First-principles data

compound; system; theory; pre-kick F-Si surface-attachment bond length [Å]; pre-kick Bader charge of the kicked F [e]
Si(111), with one H on each top Si atom, then modified (H replaced by F: 7.8 per nm²); recoil ejection of F from the surface, kick along the outward normal to the F atom, which has 1 F-Si bond to the surface and is outermost, 1.15 nm² cell at 0 K; r2SCAN; 1.61; -0.84